transition-state theory on optB88-vdW//r2SCAN+rVV10 predicts that the reaction O-H* + MoO2Cl2 → O-MoO2Cl* + HCl at a full inhibitor layer of ethanol (bound by EtOH + OH* → C2H5O* + H2O; 3.4 per nm²), less one molecule per cell, on a-MoO₃ with 4.1 OH/nm² (Mo native oxide model) (1.46 nm² cell, gas at 10 Pa) (remark: not checked against measurements; a structure isn't fully relaxed; from a constrained structure, not a true saddle; one patch of a glass that a learned potential made; with estimated vibrations) has a base-10 logarithm of the per-site net rate in s⁻¹ at 250 °C, assuming no competing reactions of 1.2, a base-10 logarithm of the per-site net rate in s⁻¹ at 400 °C, assuming no competing reactions of 0.7 and a base-10 logarithm of the per-site net rate in s⁻¹ at 550 °C, assuming no competing reactions of 0.4. transition-state theory on rev-vdW-DF2//r2SCAN+rVV10 gives the reaction [C2H3O2]* + Mo(MeCp)(CO)2(NO) → [C2H3O2]Mo(MeCp)(CO)(NO)* + CO (Mo(MeCp)(CO)2(NO) = dicarbonyl(methylcyclopentadienyl)(nitrosyl)molybdenum) at a full inhibitor layer of acetic acid (bound by AcOH + OH* → C2H3O2* + H2O; 3.4 per nm²), less one molecule per cell, on amorphous SiO2 with 4.1 OH per nm² (1.45 nm² cell, gas at 10 Pa) (remark: not checked against measurements; from a constrained structure, not a true saddle; one patch of a glass that a learned potential made; the separated products may be too high; the slab has a lower form; with estimated vibrations) a base-10 logarithm of the per-site net rate in s⁻¹ at 150 °C, assuming no competing reactions of -13.4, a base-10 logarithm of the per-site net rate in s⁻¹ at 250 °C, assuming no competing reactions of -11.2 and a base-10 logarithm of the per-site net rate in s⁻¹ at 350 °C, assuming no competing reactions of -9.6. rev-vdW-DF2//r2SCAN+rVV10 gives the reaction Ru(chd)(CO)3 → RuC9H8O3* (in which its C bonds to the surface's O; Ru(chd)(CO)3 = tricarbonyl(1,3-cyclohexadiene)ruthenium) on disordered RuO₂ on Ru(0001) with an OH density of 3.8 nm⁻² (ruthenium native-oxide model) (1.57 nm² cell) (remark: r2SCAN+rVV10 missed its lab check on barriers; a lower, reacted state exists; its electronic state is in doubt; one patch of a glass that a learned potential made) an activation barrier from the adsorbed state of 0.31 eV. transition-state theory on r2SCAN+rVV10 predicts that the reaction RuCp2 → Ru(C5H5)* + C5H5* (RuCp2 = bis(cyclopentadienyl)ruthenium) on clean cobalt (0001) surface (0.84 nm² cell, gas at 10 Pa) (remark: this method missed its lab check on sticking probabilities; a higher saddle may lie on the way; crowded by its periodic images; the adsorbed molecule has a nearly broken bond) has a log10 of the attempt frequency for reaction from the adsorbed state in s⁻¹ at 250 °C of 12.0 and a log10 of the rate constant from the adsorbed state in s⁻¹ at 250 °C of 3.4. transition-state theory on rev-vdW-DF2//r2SCAN+rVV10 (no better than guessing on published processes) gives the initial uptake of bis(acetylacetonato)dicarbonylruthenium with no inhibitor on bare Ru(0001) vs. monoclinic ZrO₂(1̄11) hydroxylated to 4.5 nm⁻² bridging OH (precursor at 10 Pa) (remark: this method missed its lab check on sticking probabilities; first steps on ideal surfaces, not a film's selectivity; the limits are for a further step that takes 1 s or no time; this approach missed its lab check on selectivity; uptake on Ru(0001) may be too high; uptake on ZrO2 may be too high) a lower limit of log10 of the uptake-rate ratio Ru(0001)/ZrO₂ at 150 °C of 0.0, a lower limit of log10 of the uptake-rate ratio Ru(0001)/ZrO₂ at 350 °C of 5.7, an upper end of the range of log10(rate on Ru(0001) / rate on ZrO₂) for uptake at 150 °C of 4.9 and an upper end of the range of log10(rate on Ru(0001) / rate on ZrO₂) for uptake at 350 °C of 8.6. rev-vdW-DF2//r2SCAN+rVV10 predicts that the reaction aniline → C6H6N* + H* (by C-H scission, on the surface's metal atoms) on pristine cubic TaN(100), distorted (1.54 nm² cell) (remark: r2SCAN+rVV10 missed its lab check on barriers; a structure isn't fully relaxed; its electronic state is in doubt; the ideal slab's distortion is peculiar to this cell) has an activation barrier from the adsorbed state of 1.33 eV and a transition-state energy relative to the separated reactants of -0.80 eV. rev-vdW-DF2//r2SCAN+rVV10 predicts that the reaction O-H* + MoO2(acac)2 → O-MoO2(acac)* + Hacac (MoO2(acac)2 = bis(acetylacetonato)dioxomolybdenum) at a full inhibitor layer of acetylacetone (enol) (bound by Hacac + OH* → C5H7O2* + H2O; 3.6 per nm²) on amorphous Al2O3 with 7.2 OH per nm² (1.11 nm² cell) (remark: not checked against measurements; crowded by its periodic images; one patch of a glass that a learned potential made; the slab has a lower form) has an activation barrier from the adsorbed state of 2.56 eV. transition-state theory on rev-vdW-DF2//r2SCAN+rVV10 gives the reaction [C2H5O]* + Ru(EtCp)(dmpd) → dmpd* + [C2H5O]Ru(EtCp) (Ru(EtCp)(dmpd) = (2,4-dimethylpentadienyl)(ethylcyclopentadienyl)ruthenium) at a full inhibitor layer of ethanol (bound by EtOH → C2H5O* + ½ H2; 5.7 per nm²) on clean ruthenium (0001) surface (1.57 nm² cell, gas at 10 Pa) (remark: not checked against measurements; a higher saddle may lie on the way; an inhibitor lifts off the surface, over an unknown barrier; from a constrained structure, not a true saddle; the separated products may be too high; with estimated vibrations) a base-10 logarithm of the per-site net rate in s⁻¹ at 150 °C, assuming no competing reactions of -34.2, a base-10 logarithm of the per-site net rate in s⁻¹ at 250 °C, assuming no competing reactions of -27.2 and a base-10 logarithm of the per-site net rate in s⁻¹ at 350 °C, assuming no competing reactions of -22.5. r2SCAN+rVV10 gives Mo(CO)6 adsorbed on a full inhibitor layer of HCOOH (bound by HCOOH → CHO2* + ½ H2; 5.6 per nm²) on TiN (100), bare (1.78 nm² cell) (remark: its electronic state is in doubt) a minimum interatomic distance between C of the adsorbed molecule and H of the inhibitor layer of 2.70 Å, a height of the precursor Mo atom above the topmost heavy atom of the undisturbed layer of 3.9 Å and a Bader charge of the adsorbate of -0.01 e. optB88-vdW//r2SCAN+rVV10 gives the reaction O-H* + MoCl5 → O-MoCl4* + HCl at a full inhibitor layer of acetylacetone (enol) (bound by Hacac + OH* → C5H7O2* + H2O; 3.3 per nm²) on amorphous HfO₂ with 6.7 OH/nm² (1.19 nm² cell) (remark: not checked against measurements; an electron may have moved between the precursor and the surface; from a constrained structure, not a true saddle; one patch of a glass that a learned potential made; the adsorbed precursor is ionized, so this holds only at about one per cell) an activation barrier from the adsorbed state of 1.18 eV. r2SCAN+rVV10 predicts that the reaction AlCl3 → AlCl* + Cl* + Cl* at a full inhibitor layer of (dimethylamino)trimethylsilane (bound by SiMe3(NMe2) → SiC5H14N* + ½ H2; 2.0 per nm²), less one molecule per cell, on clean molybdenum (110) surface (1.54 nm² cell) (remark: not checked against measurements) has an adsorbed-product state energy with respect to the isolated reactants of -3.63 eV. r2SCAN+rVV10 predicts that bis(ethylbenzene)molybdenum adsorbed on a full inhibitor layer of butanethiol (bound by BuSH → C4H9S* + ½ H2; 6.1 per nm²), less one molecule per cell, on bare W(110) (1.48 nm² cell) (remark: the reference layer relaxed to a lower form) has a closest H···H contact between the adsorbed molecule and the inhibitor layer of 2.10 Å, a height of the precursor Mo atom above the topmost heavy atom of the undisturbed layer of 2.7 Å and a Bader charge of the adsorbate of 0.01 e. r2SCAN+rVV10 predicts that the reaction HfCp(NMe2)3 → Hf(C5H5)(NMe2)2* + NMe2* (HfCp(NMe2)3 = (cyclopentadienyl)tris(dimethylamido)hafnium) on OH-terminated wurtzite ZnO(0001) with a bridging hydroxyl density of 5.6 nm⁻² (1.08 nm² cell) (remark: not checked against measurements; the polar slab has an unscreened field) has a ΔE_r for forming the adsorbed products from the non-interacting reactants, with the surface annealed of -2.38 eV. optB88-vdW//r2SCAN+rVV10 gives H2O adsorbed on a full inhibitor layer of ethanol (bound by EtOH + OH* → C2H5O* + H2O; 5.6 per nm²) on Cu₂O(100) slab with 5.6 bridge-bonded OH per nm² (native Cu oxide model) (1.43 nm² cell) (remark: r2SCAN+rVV10 missed its lab check on layers' densities and losses) a molecular adsorption energy, E(surface + molecule) − E(surface) − E(molecule) of -0.14 eV. transition-state theory on optB88-vdW//r2SCAN+rVV10 predicts that the reaction [C2H5O]* + MoCl5 → Cl* + [C2H5O]MoCl4 at a full inhibitor layer of ethanol (bound by EtOH → C2H5O* + H*; 5.1 per nm²) on bare C54-TiSi2(001) (1.57 nm² cell, gas at 10 Pa) (remark: not checked against measurements; an unconfirmed saddle; the adsorbed precursor is ionized, so this holds only at about one per cell; the slab has a lower form; with estimated vibrations) has an activation energy for reaction out of the adsorbed state from the Arrhenius equation at 400 °C of 0.82 eV and a log10 of the rate constant from the adsorbed state in s⁻¹ at 400 °C of 4.5. rev-vdW-DF2//r2SCAN+rVV10 gives the reaction Ru(PhEt)* + H2 → Ru(H2)* + PhEt (with the co-reactant's H-H bond parted) on AlN(0001), with NH2 on three in four of the top Al atoms and NH3 on the rest, carrying the product of Ru(PhEt)(Et-chd) → Ru(PhEt)* + Et-chd (1.00 nm² cell) (remark: not checked against measurements; the polar slab has an unscreened field; the precursor's own reaction is doubtful) an E(separated products) − E(separated reactants) of 0.91 eV. optB88-vdW//r2SCAN+rVV10 gives the reaction Ge-H* + MoOCl4 → Ge-MoOCl3* + HCl on OH/H-terminated Si₀.₅Ge₀.₅(100) (Si-OH and Ge-H on every dimer, alternating from side to side along the row) (1.22 nm² cell) (remark: r2SCAN+rVV10 missed its lab check on barriers; an electron probably moves on adsorption; one random arrangement of the alloy) an activation barrier from the adsorbed state of 0.97 eV. transition-state theory on r2SCAN+rVV10 gives (cyclopentadienyl)tris(dimethylamido)hafnium adsorbed on clean platinum (111) surface (1.07 nm² cell, gas at 10 Pa) (remark: its electronic state is in doubt) a lg θ_eq for molecular adsorption at 250 °C, with no reactions considered of 0.0. transition-state theory on rev-vdW-DF2//r2SCAN+rVV10 (no better than guessing on published processes) gives the initial uptake of dicarbonyl(cyclopentadienyl)(ethyl)ruthenium with no inhibitor on bare TiN(100) surface versus an amorphous SiO₂ surface with 4.1 OH per nm² (precursor at 10 Pa) (remark: this method missed its lab check on sticking probabilities; first steps on ideal surfaces, not a film's selectivity; one patch of a glass that a learned potential made; the limits are for a further step that takes 1 s or no time; the slab has a lower form; this approach missed its lab check on selectivity; uptake on SiO2 is rough; uptake on TiN(100) may be too high) a lower-bound estimate of the decadic logarithm of the uptake-rate ratio of TiN(100) to SiO₂ at 150 °C of 2.7, a lower-bound estimate of the decadic logarithm of the uptake-rate ratio of TiN(100) to SiO₂ at 250 °C of 2.4, an upper limit of log10 of the uptake rate on TiN(100) over that on SiO₂ at 150 °C of 4.8 and an upper limit of log10 of the uptake rate on TiN(100) over that on SiO₂ at 250 °C of 3.5. transition-state theory on r2SCAN+rVV10 gives the reaction [C6H6N]* + RuCpEt(CO)2 → Et* + [C6H6N]Ru(C5H5)(CO)2 (RuCpEt(CO)2 = dicarbonyl(cyclopentadienyl)(ethyl)ruthenium) at a full inhibitor layer of aniline (bound by aniline → C6H6N* + ½ H2; 5.4 per nm²) on clean copper (111) surface (1.48 nm² cell, gas at 10 Pa) (remark: not checked against measurements; a surface atom is drawn up, over an unknown barrier; an inhibitor lifts off the surface, over an unknown barrier; from a constrained structure, not a true saddle; the final products' energy is unknown; with estimated vibrations) a base-10 logarithm of the per-site net rate in s⁻¹ at 150 °C, assuming no competing reactions of -40.9, a base-10 logarithm of the per-site net rate in s⁻¹ at 250 °C, assuming no competing reactions of -33.5 and a base-10 logarithm of the per-site net rate in s⁻¹ at 350 °C, assuming no competing reactions of -28.4. transition-state theory on HSE06-D3(BJ)//r2SCAN+rVV10 (no better than guessing on published processes) gives the initial uptake of (tert-butyl)phosphine with no inhibitor on H-terminated Si₀.₅Ge₀.₅(100)(2×1) (one H per dimer atom) vs. amorphous SiO₂ with 4.1 OH/nm² (precursor at 10 Pa) (remark: r2SCAN+rVV10 missed its lab check on sticking probabilities; first steps on ideal surfaces, not a film's selectivity; one patch of a glass that a learned potential made; the limits are for a further step that takes 1 s or no time; the slab has a lower form; this approach missed its lab check on selectivity; uptake on SiO2 may be too low) a lower limit of the log10 uptake rate ratio (H-terminated SiGe to SiO₂) at 400 °C of 4.4, a lower limit of the log10 uptake rate ratio (H-terminated SiGe to SiO₂) at 500 °C of 3.4, a lower limit of the log10 uptake rate ratio (H-terminated SiGe to SiO₂) at 600 °C of 3.1, an upper limit of log10(uptake rate on H-terminated SiGe / uptake rate on SiO₂) at 400 °C of 12.9, an upper limit of log10(uptake rate on H-terminated SiGe / uptake rate on SiO₂) at 500 °C of 11.4 and an upper limit of log10(uptake rate on H-terminated SiGe / uptake rate on SiO₂) at 600 °C of 10.2. transition-state theory on optB88-vdW//r2SCAN+rVV10 gives the reaction O-H* + RuCp2 → O-Ru(C5H5)* + CpH (RuCp2 = bis(cyclopentadienyl)ruthenium) on hydroxylated rutile SnO2(110), with 4.7 terminal OH and 4.7 bridging OH per nm² (1.29 nm² cell, gas at 10 Pa) (remark: r2SCAN+rVV10 missed its lab check on sticking probabilities; an electron probably moves on adsorption; other bonds change too; sensitive to the slab's thickness) a base-10 logarithm of the per-site net rate in s⁻¹ at 150 °C, assuming no competing reactions of -13.8, a base-10 logarithm of the per-site net rate in s⁻¹ at 250 °C, assuming no competing reactions of -10.3, a base-10 logarithm of the per-site net rate in s⁻¹ at 350 °C, assuming no competing reactions of -7.9 and a base-10 logarithm of the per-site net rate in s⁻¹ at 450 °C, assuming no competing reactions of -6.3. HSE06-D3(BJ)//r2SCAN+rVV10 gives the reaction N-H* + Hf(MeCp)2Me(OMe) → N-Hf(MeCp)2(OMe)* + CH4 (Hf(MeCp)2Me(OMe) = methoxo(methyl)bis(methylcyclopentadienyl)hafnium) on Si(100)-(2×1), with one NH2 and one H on each dimer, and every NH2 on the same side of the row (1.18 nm² cell) (remark: r2SCAN+rVV10 missed its lab check on barriers; crowded by its periodic images) an activation barrier from the adsorbed state of 1.12 eV. transition-state theory on optB88-vdW//r2SCAN+rVV10 gives bis(cyclopentadienyl)ruthenium adsorbed on a-Si₃N₄ surface at coverages of 4.3 nm⁻² for F and 4.3 nm⁻² for NH (1.16 nm² cell) (remark: not checked against measurements; one patch of a glass that a learned potential made; the slab has a lower form) a molecular desorption activation energy from the local Arrhenius slope at 250 °C of 0.66 eV, a log10 of the molecular desorption rate constant in s⁻¹ at 150 °C of 8.5, a log10 of the molecular desorption rate constant in s⁻¹ at 250 °C of 10.0, a log10 of the molecular desorption rate constant in s⁻¹ at 350 °C of 11.0 and a log10 of the molecular desorption rate constant in s⁻¹ at 450 °C of 11.8. rev-vdW-DF2//r2SCAN+rVV10 gives the reaction Ru(EtCp)2 → C14H17Ru* + H* (by C-H scission, and then H2O leaves to the gas; Ru(EtCp)2 = bis(ethylcyclopentadienyl)ruthenium) at a full inhibitor layer of 3-hexyne (bound by hexyne + H* → C6H11*; 2.8 per nm²), less one molecule per cell, on wurtzite-structure (B4) CoO(0001) with 5.7 bridging OH per nm², standing in for the native oxide of cobalt (1.40 nm² cell) (remark: not checked against measurements; this method nearly closes the oxide's gap) a transition-state energy relative to the separated reactants of 0.66 eV, an activation barrier from the adsorbed state of 1.47 eV, a transition-state energy difference between the inhibited and uninhibited surfaces (inhibited − uninhibited, each at its best site) of 0.45 eV, an adsorbed-product state energy with respect to the isolated reactants of 0.29 eV and an E(separated products) − E(separated reactants) of 1.21 eV.